DFT results

Formula	Space group	Method	Remark	Result
MoPO₄	Imma	r2SCAN+U	-	rigidity modulus 53 GPa; Young's modulus (Y) 136 GPa
TiTa2WReB4C3	P3m1	r²SCAN	-	ρ_calc 12.28 g/cm^3; cohesive energy E_c 7.54 eV atom⁻¹; electronic density of states at the Fermi level N(E_F) 0.245 per eV per atom
SrSb₂Te₄	P2₁/m	r²SCAN	-	average volume per atom 37.7 Å3/atom
La4NiMn3O12	P-1	r2SCAN+U	-	average volume per atom 11.9 Å3/atom
zinc cobalt nitride ZnCo₃N₄	P-43m	r²SCAN	the magnetic order is undecided	site magnetic moment (max.) 1.70 μB; magnetic polarization J 0.00 T; magnitude of the spin polarisation of the Fermi-level density of states 0.00 %; min(E_non-FM) − E_FM -41 meV per magnetic atom
MnAu₆Zn intermetallic	C2/m	r²SCAN	-	ρ_calc 16.08 g/cm^3; ΔE vs. competing phases 12 meV atom⁻¹; cohesive energy E_c 3.34 eV atom⁻¹; electronic density of states at the Fermi level N(E_F) 0.27 per eV per atom
Na₂CdOF₂	P4/nmm	HSE	-	calculated minimum direct energy gap 3.74 eV; calculated band gap in the presence of spin-orbit coupling 1.93 eV
Mg₂V₂Rh₅Al intermetallic	R-3m	r²SCAN	-	average volume per atom 14.0 Å3/atom
nickel hafnium oxide Ni₃HfO₅	Cm	r2SCAN+U	-	E_f -2.00 eV atom⁻¹
tungsten silicide WSi₃	I4/mmm	r²SCAN	-	average volume per atom 14.5 Å3/atom
zirconium molybdenum oxide Zr₂MoO₇	P-1	r2SCAN+rVV10	-	calculated minimum direct energy gap 2.76 eV
YBiIrO5	P-1	HSE06+D3	-	E_f -1.84 eV atom⁻¹
ordered Hf₀.₅Ti₀.₅Mn₂	R3m	r²SCAN	-	E_f -0.13 eV atom⁻¹
cobalt rhodium oxide CoRh₃O₆	R-3m	r2SCAN+U	-	E_f -0.87 eV atom⁻¹
Bi₂Sb₂Po₂Te	R-3m	r²SCAN	-	total magnetic moment per atom 0.00 Bohr magnetons per atom
MnCrTa2N2	P4mm	GGA-PBEsol	-	E_f -0.84 eV atom⁻¹
ordered AgIn₀.₅Al₀.₅O₂	R-3m	r²SCAN	-	total magnetic moment per atom 0.00 Bohr magnetons per atom
tungsten iridium silicide WIr₃Si₄	P-6m2	r²SCAN	-	average volume per atom 14.1 Å3/atom
GaBAs₂	I-42d	r2SCAN+rVV10	-	ρ_calc 5.44 g/cm^3; ΔE vs. competing phases 105 meV atom⁻¹; cohesive energy E_c 4.04 eV atom⁻¹
Na4MnO4	Fmm2	r2SCAN+U	-	E_f -1.59 eV atom⁻¹
nickel vanadium oxide NiV₂O₅	C2/c	r2SCAN+U	-	average volume per atom 10.1 Å3/atom
titanium gallium silicide TiGa₃Si₂	Cmc2₁	r²SCAN	-	ρ_calc 5.30 g/cm^3; ΔE vs. competing phases 73 meV atom⁻¹; cohesive energy E_c 3.96 eV atom⁻¹; electronic density of states at the Fermi level N(E_F) 0.31 per eV per atom
Zr₄CoPd₄Pb₄ intermetallic	P-43m	r²SCAN	-	calculated energy gap 0.00 eV
BeNiHfS4	Pnma	r2SCAN+rVV10	-	total magnetic moment per atom 0.00 Bohr magnetons per atom